First-principles data

r2SCAN predicts that CaPd<sub>4</sub> in Imma, #74 has a nearest-neighbour Pd–Pd distance of 2.66 angstrom and a shortest Ca–Pd bond length of 2.81 angstrom. r2SCAN gives BaCa<sub>2</sub>Ag in Immm, #71 a cell volume per atom of 38.6 Å³/atom. r2SCAN+rVV10 gives C<sub>12</sub>H<sub>16</sub>N<sub>2</sub>O<sub>4</sub>S<sub>2</sub> in P2<sub>1</sub>, #4 a C 2p orbital occupancy per atom of 2.7, a band center ε_2p − E<sub>VBM</sub> of occupied C states of -5.32 eV, a H 1s orbital occupancy per atom of 0.6, a band center ε_1s − E<sub>VBM</sub> of occupied H states of -6.06 eV, an O 2p orbital occupancy per atom of 4.7 and a band center ε_2p − E<sub>VBM</sub> of occupied O states of -3.86 eV. r2SCAN+rVV10 predicts that CdMnAl<sub>4</sub>Se<sub>8</sub> in P-4, #81 has a DOS effective mass m<sub>d</sub>* of the conduction band of 0.37 m_e, a CB effective density of states at 300 K of 5.5e+18 cm^-3, a separation between the lowest conduction band and the next one of the same spin of 0.18 eV, an effective mass (holes) of 2.8 m_e, a hole DOS effective mass of 3.4 m_e and a VB effective density of states at 300 K of 1.5e+20 cm^-3. r2SCAN predicts that Ca<sub>5</sub>In<sub>2</sub> in R-3m, #166 has a shear modulus G of 19.7 GPa, an E of 48.1 GPa, a transverse contraction ratio of 0.22, a theoretical density of 3.05 g/cm³, an incompressibility K of 28.9 GPa and a universal anisotropy index (5G_V/G<sub>R</sub> + K<sub>V</sub>/K<sub>R</sub> − 6) of 0.26. r2SCAN predicts that Ba<sub>2</sub>Au<sub>6</sub>Ga in P-3m1, #164 has a ΔH<sub>f</sub> of -0.55 eV/atom. r2SCAN predicts that LuYO<sub>3</sub> in P6<sub>3</sub>/mmc, #194 has an energy offset between the first and second valence bands of 0.32 eV. r2SCAN+rVV10 gives KCuTeSe<sub>3</sub> in P2<sub>1</sub>/m, #11 a V<sub>zz</sub>(K) of -1.09 ×10²¹ V/m², a quadrupole asymmetry parameter for potassium of 0.56, a magnitude of C<sub>Q</sub>(K) of 1.58 MHz, a highest K NQR frequency of 0.833 MHz, a V<sub>zz</sub>(Cu) of -2.28 ×10²¹ V/m² and a quadrupole asymmetry parameter for copper of 0.24.